B3LYP-D4/C-PCM run on first transition state in the aqueous cleavage of the Ge-O bond of Ge(OH)3-OSi(OH)3 (a cluster model of SiGe's oxide) by HF with H3O⁺, 3 further explicit waters, etchant at 1 mol/L, its parts already together, associative path; at this point: Ge-F forms and H transfer finished: length of the Ge–O bond to the leaving group = 1.766 Å, magnitude of the imaginary vibrational frequency = 156 1/cm, bond-forming Ge–F distance = 2.405 Å, angle θ between the incipient bond and the bond to the leaving group (LG) = 84 °